cesium cerium palladium sulfide (CsCePdS3) in P21/m
functional: r2SCAN+rVV10
cerium 5d density of states at the Fermi energy per eV per cerium atom: 0.037
cerium 4f density of states at the Fermi energy per eV per cerium atom: 0.33
palladium 4d density of states at the Fermi energy per eV per palladium atom: 0.47
sulfur 3p density of states at the Fermi energy per eV per sulfur atom: 0.15

calcium yttrium nickel phosphide (CaYNi4P4) in P4/mmm
functional: DFT (r2SCAN)
calcium 3d density of states at the Fermi energy per eV per calcium atom: 0.18
yttrium 4d density of states at the Fermi energy per eV per yttrium atom: 0.29
nickel 3d density of states at the Fermi energy per eV per nickel atom: 0.46
phosphorus 3p density of states at the Fermi energy per eV per phosphorus atom: 0.23

zinc gallium fluoride (Zn2GaF8) in P-1
functional: r2SCAN+rVV10
zinc 3d density of states at the Fermi energy per eV per zinc atom: 0.68
gallium 4s density of states at the Fermi energy per eV per gallium atom: 0.003
gallium 4p density of states at the Fermi energy per eV per gallium atom: 0.004
fluorine 2p density of states at the Fermi energy per eV per fluorine atom: 0.39

copper arsenide (Cu6As) in R-3m
functional: DFT (r2SCAN)
copper 3d density of states at the Fermi energy per eV per copper atom: 0.090
arsenic 4s density of states at the Fermi energy per eV per arsenic atom: 0.035
arsenic 4p density of states at the Fermi energy per eV per arsenic atom: 0.41

lanthanum palladium copper phosphide (La2Pd3CuP4) in P-4m2
functional: DFT (r2SCAN)
lanthanum 5d density of states at the Fermi energy per eV per lanthanum atom: 0.25
lanthanum 4f density of states at the Fermi energy per eV per lanthanum atom: 0.081
palladium 4d density of states at the Fermi energy per eV per palladium atom: 0.21
copper 3d density of states at the Fermi energy per eV per copper atom: 0.11
phosphorus 3p density of states at the Fermi energy per eV per phosphorus atom: 0.26

nickel palladium telluride (NiPd3Te2) in Ibam
functional: DFT (r2SCAN)
nickel 3d density of states at the Fermi energy per eV per nickel atom: 0.99
palladium 4d density of states at the Fermi energy per eV per palladium atom: 0.44
tellurium 5s density of states at the Fermi energy per eV per tellurium atom: 0.065
tellurium 5p density of states at the Fermi energy per eV per tellurium atom: 0.60

iron nickel silicide (FeNiSi2) in Cm
functional: DFT (r2SCAN)
iron 3d density of states at the Fermi energy per eV per iron atom: 0.25
nickel 3d density of states at the Fermi energy per eV per nickel atom: 0.081
silicon 3p density of states at the Fermi energy per eV per silicon atom: 0.060

ScMg4Zr2 intermetallic in I4/mmm
functional: DFT (r2SCAN)
scandium 3d density of states at the Fermi energy per eV per scandium atom: 1.82
zirconium 4d density of states at the Fermi energy per eV per zirconium atom: 1.10